| formula | system | method | remark | thermochemical threshold energy at 0 K [eV] |
|---|---|---|---|---|
| the gas-phase dissociative electron attachment e⁻ + CF2ClCF2Cl → CF2ClCFCl + F⁻ | parent molecule: 1,2-dichlorotetrafluoroethane | B2GP-PLYP-D3(BJ)//ωB97X-D3(BJ) | not checked against measurements | 1.45 |